Computed values

At the HSE06 ΔSCF on r2SCAN+rVV10 geometries level, a C atom (in C3H6O; bonded to O and 2 C, and to Si of the surface) of reacted acetone (inserted into a surface Si-Si bond) on Si(100)-(2×1), with one Cl on each dimer atom (coverage 0.85 per nm²) (remark: not checked against measurements; other products may be lower) shows a core-level C 1s binding-energy shift (relative to C bonded to O and 2 C in gaseous acetone) of -2.61 eV.